PbHg2ZnTe4 (P-4m2) | PET-OMat-S (machine-learned potential) | energy of formation: -0.23 eV per atom
Mo2S3Se (Pm) | HSE06+D3(BJ) | energy of formation: -1.00 eV per atom
V3Cr (Immm) | MACE-MPA-0 (machine-learned potential) | energy of formation: -0.06 eV per atom
Al8As7N (F-43m) | optB86b-vdW (remark: doubtful: it includes the strain energy of another functional's geometry) | energy of formation: -0.48 eV per atom
CaMgPd2Zn (I-4m2) | DFT-HSE06 (remark: doubtful: it includes the strain energy of another functional's geometry) | energy of formation: -0.67 eV per atom
SrAuZnGa (R3m) | MACE-MPA-0 (machine-learned potential) | energy of formation: -0.47 eV per atom
Y3PdZn2 (P4/mmm) | mBEEF | energy of formation: -0.62 eV per atom
ZrHf2S2Se4 (P-3m1) | rVV10 | energy of formation: -1.43 eV per atom
LiRuF6 (R-3) | DFT (LDA) (remark: doubtful: it includes the strain energy of another functional's geometry) | energy of formation: -2.27 eV per atom
RbLuTe2 (R-3m) | AM05 | energy of formation: -1.35 eV per atom
Zr4SiGe3Te2Se2 (Fmm2) | MACE-MPA-0 (machine-learned potential) (remark: doubtful: it relaxed to a cell whose proportions differ from the given one's by over 8%) | energy of formation: -0.92 eV per atom
BaPdGa (P-6m2) | rSCAN | energy of formation: -0.62 eV per atom